{"compound": "polar orthorhombic (Pca21) HfO2 with Al on 6.25% of the cation sites and compensating vacancies on 1.56% of the O sites", "system": "clamped to the polar phase's (111) plane at +1% biaxial strain, in its own lowest orientation, one quasi-random Hf30Al2O63 cell", "method": "r2SCAN+rVV10", "effective coordination number of aluminum": 5.1, "average bond length of Al [Å]": 1.916, "effective coordination number of hafnium": 6.5, "average bond length of Hf [Å]": 2.126, "effective coordination number of oxygen": 3.3, "average bond length of O [Å]": 2.110}
{"compound": "amorphous Si3N4 with 4.3 NH2 and 4.3 NH per nm²", "system": "reaction C2H3O2* + H2O → AcOH + OH* at a full inhibitor layer of acetic acid (bound by AcOH + NH2* → C2H3O2* + NH3; 4.3 per nm²), 1.16 nm² cell", "method": "optB88-vdW//r2SCAN+rVV10", "remark": "r2SCAN+rVV10 missed its lab check on layers' densities and losses; its edge-sharing tetrahedra may be unusually reactive; one patch of a glass that a learned potential made; the slab has a lower form", "energy of the adsorbed products relative to the separated reactants [eV]": -0.90, "reaction energy between isolated reactants and isolated products [eV]": 0.02, "energy of desorption of the volatile product [eV]": 0.93}
{"compound": "two-atom system of uncharged Cl and Pt in free space", "system": "head-on approach along the lowest potential curve found, at the stated c.m. energy", "method": "scalar-relativistic MP2", "remark": "not checked against measurements; lacks spin-orbit coupling, which matters here", "closest-approach distance at 1 eV [Å]": 1.667, "closest-approach distance at 3 eV [Å]": 1.608, "closest-approach distance at 10 eV [Å]": 1.476, "closest-approach distance at 30 eV [Å]": 1.295, "closest-approach distance at 100 eV [Å]": 1.056}
{"compound": "rock-salt MgO", "system": "N at an interstitial site (Nᵢ), 1E20 defects/cc, defect charge -1, free-carrier scattering off", "method": "PBEsol (partly with r2SCAN force constants) + T-matrix and Boltzmann transport", "remark": "the same calculation in r2SCAN missed its lab check on dopants that give free carriers; the defect's scattering is probably a little low; rough, as an atom is too loosely held to be harmonic", "decrease in the lattice contribution to the thermal conductivity at room temperature [%]": 40, "increase in thermal resistivity at room temperature [m K/kW]": 12}
{"compound": "the gas-phase reaction SnCl3Br → SnCl3 + Br", "method": "r2SCAN-D4//PBE0-D3(BJ)", "enthalpy of bond dissociation at 298 K [kJ/mol]": 288.1}
{"compound": "Al3Li", "space_group": "Pm-3m", "system": "Li vacancy", "method": "RPBE", "remark": "the same calculation in r2SCAN missed its lab check on diffusion in compounds; a lower path may exist", "migration barrier [eV]": 1.14, "diffusion activation energy Q, E_f + E_m, stoichiometric composition at 300 °C [eV]": 1.70}
{"compound": "a-InGaZnO (In:Ga:Zn = 1:3:2)", "system": "O atom (bonded to 1 In, 2 Ga and 1 Zn at 1.91 to 2.33 Å), melt-quench model no. 1, without defects", "method": "r2SCAN with semicore states", "remark": "such values missed their lab check; a learned potential made the glass; the sign means little, as η is near 1", "¹⁷O NMR quadrupolar coupling parameter C_Q [MHz]": 1.94}
{"compound": "reaction H₂O₂ + Y(OH)₂(OYF(OH)(H₂O))(H₂O) → YF(OH)(OOH)(H₂O) + Y(OH)₃(H₂O) in water", "system": "1 M undissociated species in pure water, implicit solvent only", "method": "ωB97M-V/SMD//B3LYP-D4", "remark": "checked against only a few measurements", "Δ_rG(25 °C) [kJ/mol]": 24.6, "electronic reaction energy ΔE [kJ/mol]": 36.3}
{"compound": "decomposition of surface-bound OOH to surface-bound OH and oxygen adatom on Ru(0001)", "method": "r2SCAN+rVV10//rev-vdW-DF2", "remark": "not checked against measurements; a bond is so stretched that an adsorbate may be little more than its pieces", "surface reaction energy ΔE, each adsorbate in its own cell [eV]": -4.20}
{"compound": "gas-phase reaction Ru(CH2CHCHCH2)(CO)3 → Ru(CH2CHCHCH2)(CO)2 + CO", "method": "a collision-limit estimate on CCSD(T)//PBE0-D3(BJ) with Lindemann falloff", "remark": "not checked against measurements", "log10 of the upper-bound first-order rate constant (s⁻¹) at 300 °C under 100 Pa of N₂": 3.5}
{"compound": "Mo((CH3)3CNH)N adsorbed on Mo/N-terminated β-Mo2N(001)", "method": "RPBE//rev-vdW-DF2", "remark": "the same calculation in rev-vdW-DF2 missed its lab check", "reaction energy to form it from solid molybdenum and gaseous CH₄, NH₃ and H₂ [eV]": 4.17}
{"compound": "C₆H₅N₃ binding to [Ni(H₂O)₆]²⁺ in water (giving [Ni(C₆H₅N₃)(H₂O)₅]²⁺ + H₂O)", "system": "ligand, in any protonation state: benzotriazole", "method": "PBE0-D3(BJ)/SMD//B3LYP-D4 with no outer waters", "remark": "the same calculation in ωB97M-V/SMD missed its lab check; the method's mean absolute error on like measurements is 8.8 log units", "log stability constant (log₁₀ K) at 25 °C": 2.5}
{"compound": "CO₂ on Si-CH₃-terminated α-cristobalite SiO₂(101) (4.9 Si-CH₃ per nm²)", "system": "molecular adsorption, coverage 0.61 nm⁻²", "method": "r2SCAN+rVV10", "remark": "at best metastable, as a reacted form is lower in r2SCAN+rVV10", "E_def,surf [eV]": 0.02, "adsorbate deformation energy [eV]": 0.00, "interaction energy of the deformed adsorbate and surface [eV]": -0.27, "non-local dispersion part of the adsorption energy [eV]": -0.15, "adsorption ΔZPE [eV]": 0.02, "harmonic wavenumber of the highest-frequency adsorbate mode [cm^-1]": 2406}
{"compound": "F_O in amorphous In-Ga-Zn-O (In:Ga:Zn = 3:2:1)", "method": "hybrid DFT (HSE06)", "remark": "a learned potential made the glass; not checked against measurements; some of its traps are shallow in r2SCAN, and may ionise in a larger cell", "σ of ε(+1/-1) over sites [eV]": 0.29}
{"compound": "HfO₂ in the monoclinic P21/c phase", "system": "epitaxially strained to the (111) plane of the polar phase at -3% biaxial strain, in its own lowest-energy orientation", "method": "DFT-LDA", "remark": "not checked against measurements; the monoclinic phase is strongly distorted", "shortest edge length of the pseudo-cubic unit cell [Å]": 4.963, "length of the middle pseudocubic axis [Å]": 5.085, "length of the longest pseudocubic cell edge [Å]": 5.271}
{"compound": "clean (110) surface of tungsten", "system": "reaction AlMe3 → AlMe2* + Me* (AlMe3 = trimethylaluminium) at a full inhibitor layer of acetic acid (bound by AcOH → C2H3O2* + ½ H2; 7.4 per nm²), less one molecule per cell,, 1.48 nm² supercell, gas pressure 10 Pa", "method": "transition-state theory on r2SCAN+rVV10", "remark": "not checked against measurements; from a constrained structure, not a true saddle; the inhibitors move aside, over an unknown barrier; the true top may be higher; with estimated vibrations", "log10 of the forward prefactor in s⁻¹ at 250 °C, with the adsorbed state as the initial state": 13.1, "decadic logarithm of the rate coefficient in s⁻¹ for reaction out of the adsorbed state at 250 °C": -1.0}
{"compound": "product complex (PC) for the silylation TiF₄(g) + SiHCl₃(g) → Ti(SiCl₃)F₃(g) + HF(g)", "system": "singlet state", "method": "ωB97X-D3(BJ)", "Ti–F distance (bond broken in the reaction) [Å]": 2.26, "Mayer bond order for the titanium–fluorine bond that undergoes cleavage in the reaction": 0.25, "H–Si distance (bond broken in the reaction) [Å]": 2.70, "Mayer bond order for the hydrogen–silicon bond that undergoes cleavage in the reaction": 0.00, "separation of the titanium and silicon atoms between which the reaction forms a bond [Å]": 2.57, "titanium-silicon bond order from Mayer analysis for the bond that the reaction forms": 0.90}
{"compound": "cluster of 4 copper atoms on the molybdenum (110) surface with half a monolayer of oxygen ordered (2×1) in threefold hollow sites", "system": "putative global minimum, unreacted with the surface", "method": "DFT (PBEsol)", "remark": "the same calculation in r2SCAN+rVV10 missed its lab check; a larger cell may hold a lower, longer shape; rests on an intact structure that is metastable against reacting with the surface", "fragmentation energy into adsorbed clusters of 2 and 2 atoms [eV]": 0.22}
{"compound": "gaseous GeH2F", "system": "name: fluorogermyl radical", "method": "ωB97M-V//ωB97X-D3(BJ)", "Ge(4p) character of the hole left by vertical ionisation [%]": 60, "Ge(4s) character of the hole left by vertical ionisation [%]": 14, "H(1s) character of the hole left by vertical ionisation [%]": 14, "F(2p) character of the hole left by vertical ionisation [%]": 8, "fraction of the vertically ionized orbital outside the occupied free-atom shells [%]": 5, "r.m.s. radius of the orbital that loses an electron on vertical ionisation [Å]": 1.6}
{"compound": "HfO₂ (polar orthorhombic Pca2₁) doped with Sr on 3.12% of the cation sublattice and charge-balanced by vacancies on 1.56% of O sites", "system": "(111) thin film, +1% epitaxial strain, one Hf₃₁SrO₆₃ SQS supercell, lowest unconstrained path found for ferroelectric switching of 32 f.u.", "method": "r2SCAN+rVV10", "remark": "not checked against measurements", "polarization switching barrier [meV per formula unit]": 52.1}
{"compound": "initially clean Si(100)-p(2×2) buckled-dimer surface with Cl at a coverage of 10.2 × 10¹⁴ cm⁻²", "system": "one impact of a neutral 25 eV Ar atom, 0° off-normal, 0 K slab, initial line of flight 1.95 Å from Cl (z = 1.1 Å) and 1.75 Å from Si (z = 4.3 Å), depth z positive into the slab from the outermost host atom", "method": "r2SCAN molecular dynamics", "remark": "one trajectory, not a mean", "kinetic energy (KE) of the bombarding particle after 452.4 fs [eV]": 2.49}
{"compound": "Ti(CH₃)₂Cl₂* dissociation to Ti(CH₃)Cl₂* + CH₃* on Al₃Ti(110)-Al", "method": "optB88-vdW//rev-vdW-DF2", "remark": "the same calculation in rev-vdW-DF2 missed its lab check; the saddle has no imaginary mode on a rigid slab", "reaction barrier measured from the adsorbed reactant [eV]": 0.58}
{"compound": "InGaZnO₄ (amorphous, low density, 5.53 g/cm³)", "system": "O atom (bonded to 1 In, 1 Ga and 1 Zn; 2.86 Å from the defect) at interstitial H (charge -1; as H on metal; nearest metals Zn at 1.8 Å, In at 1.9 Å, Ga at 2.6 Å, Zn at 2.7 Å and Ga at 3.4 Å)", "method": "LAK on r2SCAN geometries", "remark": "such values missed their lab check; a learned potential made the glass; usually not the lowest form at this charge", "¹⁷O NMR quadrupolar coupling parameter C_Q [MHz]": 4.86}
{"compound": "cubic ZnSe", "space_group": "F4̄3m", "system": "intrinsic stacking fault (ISF) on (111), 3% tensile strain normal to the plane, including the work done against the constant normal stress", "method": "PBEsol on r2SCAN geometries", "change in electron potential energy across the fault in the direction of the cation face [eV]": 0.006}
{"compound": "single Ni atom on freestanding graphene with a divacancy whose 4 edge carbons each bind a single H", "method": "RPBE on r2SCAN+rVV10 geometries", "remark": "not checked against measurements; leaving the opening costs more", "energy barrier for passing through the monolayer from its lowest-energy site [eV]": 0.63}
{"compound": "decomposition of surface-bound CH₂NC to surface-bound CHNC and hydrogen adatom on Co(0001)", "method": "rev-vdW-DF2", "carbon-hydrogen distance in the activated complex (bond being broken) [Å]": 1.62, "rigid-slab imaginary frequency at the first-order saddle point, given as a positive number [cm^-1]": 821, "net charge on the adsorbate at the saddle point (Bader partitioning) [e]": -0.90, "ZPE correction to the forward barrier [eV]": -0.18}
{"compound": "the transition state of the gas-phase reaction Ru(tmm)(CO)2 + HOSiH2OSiH2OH → RuH(OSiH2OSiH2OH)(tmm)(CO)2", "system": "singlet path; second reactant: a molecular model of a pair of neighbouring silanols; surface modeled: silica; tmm: trimethylenemethane", "method": "ωB97X-D3(BJ)", "d(H–O) of the breaking bond [Å]": 1.59, "Mayer bond order (MBO) of the H–O bond being broken": 0.15, "r_Ru–H (forming bond) [Å]": 1.60, "Mayer bond order (MBO) of the Ru–H bond being formed": 0.57, "r_Ru–O (forming bond) [Å]": 2.15, "Mayer bond order (MBO) of the Ru–O bond being formed": 0.46}
{"compound": "gas-phase abstraction Ru(EtCp)(dmpd) + CH3 → Ru(cyclo[C(CH2CH2)CHCHCHCH])(dmpd) + CH4", "system": "dmpd: 2,4-dimethylpentadienyl", "method": "ωB97X-D3(BJ)", "Hirshfeld charge q(Ru) in the first product [e]": 0.38, "C-H bond length in the second product (bond formed by the reaction) [Å]": 1.10, "C–H Mayer bond order in the second product (new bond)": 1.00, "charge on the carbon centre in the second product by Hirshfeld partitioning [e]": -0.17}
{"compound": "the sublimation 1/6 Al6(C3H7N)6H6(s) → AlC3H8N(g) (C3H7N has SMILES CC(C)[N-2])", "system": "molecular crystal, space group P-1, 4 formula units per primitive cell", "method": "r2SCAN+rVV10//rev-vdW-DF2", "remark": "the same calculation in rev-vdW-DF2 missed its lab check on differences between like compounds", "sublimation energy at 0 K without ZPE [kJ/mol]": 551.4, "heat of sublimation at 298 K (approximated as static energy − 2RT) [kJ/mol]": 546.5}
{"compound": "bcc-Ta ATGB Σ3 (772̄)/(1 1 10) (tilt axis [11̄0])", "method": "r2SCAN + Landauer transport", "remark": "this method missed its lab check", "RA [fΩ m²]": 0.601, "mean electron reflectance with the (772̄) grain as the incident side [%]": 50.3, "mean electron reflectance with the (1 1 10) grain as the incident side [%]": 51.9, "area-normalized Landauer conductance [×10¹⁵ S/m²]": 0.8505}
{"compound": "an antiparallel bilayer of GaS in AbbA CbbC stacking", "system": "sites lettered from the bottom, anions in capitals", "method": "HSE06 on r2SCAN+rVV10 geometries", "remark": "not checked against measurements", "valence-band maximum (VBM) energy referenced to the upper vacuum level, at a fraction 0.17 of the path from Γ to K [eV]": -6.499, "fraction of the VBM state localized on layer 1 from the bottom [%]": 50, "fraction of the VBM state localized on layer 2 from the bottom [%]": 50, "conduction band edge at a fraction 0.92 of the Γ→M path, referenced to the vacuum level above the slab [eV]": -3.611, "CBM weight on layer 1 from the bottom [%]": 50, "CBM weight on layer 2 from the bottom [%]": 50}
{"compound": "gas-phase proton-transfer reaction Ga(C₂H₅)₃ + N₂H₄ → Ga(NH₂NH)(C₂H₅)₂ + C₂H₆", "method": "ωB97M-V//ωB97X-D3(BJ)", "ΔH_r(T = 298 K) [kJ/mol]": -69.4, "ΔG_r at 1 bar and 100 °C [kJ/mol]": -65.4, "ΔG_r at 1 bar and 200 °C [kJ/mol]": -64.8, "ΔG_r at 1 bar and 300 °C [kJ/mol]": -64.2, "ΔG_r at 1 bar and 400 °C [kJ/mol]": -63.6}